Calculated properties

formula & space group & system & functional & remark & E$_{form}$ [eV] \\
\hline
monoclinic Co$_{2}$Ni$_{2}$SiGe & Pm & neutral Ni vacancy ($\mathrm{V_{Ni}}$) (next to 5 Co, 3 Ge, 3 Ni and 2 Si), 24-atom cell, from the pure elements & PBE & - & 1.2 \\
trigonal ordered InP$_{0.5}$Sb$_{0.5}$ & P3m1 & neutral P antisite on the Sb site ($\mathrm{P_{Sb}}$), 36-atom cell, from the pure elements & PBEsol & - & -0.4 \\
rhombohedral ordered Sc$_{0.6}$Al$_{0.4}$N & R-3m & neutral Al antisite on the Sc site ($\mathrm{Al_{Sc}}$) (site 2 of 2), 40-atom cell, from the pure elements & RPBE & doubtful: it includes the strain energy of another functional's geometry & 1.6 \\
orthorhombic ZrPtSi & Pnma & neutral Si antisite on the Pt site ($\mathrm{Si_{Pt}}$), 24-atom cell, from the pure elements & PBE & - & 2.1 \\